N on O's site with added H near the interface of amorphous Al2O3 on bixbyite In2O3(001), 2.5 Å into the bixbyite In2O3 from interface 1 / HISS (remark: one site in one model; the passivant doesn't stay bonded at the defect; includes a wider rearrangement of the stack; an unsure charge correction; its depth differs with its charge; the same calculation in HSE06 missed its lab check) / transition level above valence band of bixbyite In2O3 (+6/+5) 1.69 eV / transition level above valence band of bixbyite In2O3 (+5/0) 2.25 eV